Calculated properties

compound  symmetry  method  result
Ba3SnTeS4  #63  r2SCAN+rVV10  avg. Bader vol. (Ba) 27.9 Å3; avg. Bader vol. (Sn) 16.6 Å3; avg. Bader vol. (Te) 53.0 Å3; avg. Bader vol. (S) 31.9 Å3
NaSrInBr6  P-31c  r2SCAN+rVV10  bromine electric field gradient (Vzz) 24.6 ×10²¹ V/m²; asymmetry parameter of the electric field gradient at Br 0.53; absolute value of eQV_zz/h at the bromine nucleus 183 MHz; highest Br NQR frequency 95.8 MHz
NaPuBr6  #148  r2SCAN+rVV10  dNN(Pu–Br) 2.68 Å; dNN(Na–Br) 2.94 Å
Ta3Mn3N  #109  r2SCAN  net μ_spin (SOC) 2.67 μB per formula unit
Tl2ReF6  P-3m1  r2SCAN  total magnetic moment per atom 0.00 Bohr magnetons per atom
C5H9Cl4FeN2  P21  r2SCAN+rVV10  avg. spin mag. moment per Fe (own + induced) 5 μB
GdNi3  #166  r2SCAN  real part of the dielectric function at 633 nm -6.1; absorptive part ε2 of the complex permittivity for 633 nm light 26
CaSc5Pt6  #65  r2SCAN  elastic stiffness C44 34.2 GPa; elastic stiffness C55 53.4 GPa; elastic stiffness C66 31.6 GPa
Zn2(O2)F4  C2/m  r2SCAN+rVV10  elastic stiffness C44 6.5 GPa; elastic stiffness C55 6.4 GPa; elastic stiffness C66 32.9 GPa; elastic stiffness C15 1.9 GPa; elastic stiffness C25 -2.6 GPa; elastic stiffness C35 -1.3 GPa
Sc2Ni4GaSi3  P-4m2  r2SCAN  Sc 3d PDOS at EF (states/eV/Sc atom) 0.76; Ni 3d PDOS at EF (states/eV/Ni atom) 0.57; Ga 4s PDOS at EF (states/eV/Ga atom) 0.030; Ga 4p PDOS at EF (states/eV/Ga atom) 0.29; Si 3p PDOS at EF (states/eV/Si atom) 0.35
RbNaSe3  Cmc21  r2SCAN+rVV10  V/N 29.2 Å^3/atom
Na2Li2MoO4  #2  r2SCAN+U  electron occupation of the 4d subshell per molybdenum atom 3.8; centre of gravity of the occupied Mo 4d states with respect to the top of the valence band -3.84 eV; electron occupation of the 2p subshell per oxygen atom 5.2; centre of gravity of the occupied O 2p states with respect to the top of the valence band -3.37 eV
U2Rh2In  P4/mbm  r2SCAN  total magnetic moment per atom 0.00 Bohr magnetons per atom
Ca8Mg2Pt  C2/m  r2SCAN  Ca 3d PDOS at EF (states/eV/Ca atom) 0.87; Pt 5d PDOS at EF (states/eV/Pt atom) 0.086
Ba3Mg3In8  #71  r2SCAN  σ_abs/V for a small spherical nanoparticle in water at λ = 400–700 nm 14 μm²/μm³; σ_abs/V for a small spherical nanoparticle in water at λ = 700–1350 nm 4.2 μm²/μm³
MgRuSn  #74  r2SCAN  σ_abs/V for a small spherical nanoparticle in water at λ = 400–700 nm 22 μm²/μm³; σ_abs/V for a small spherical nanoparticle in water at λ = 700–1350 nm 9.7 μm²/μm³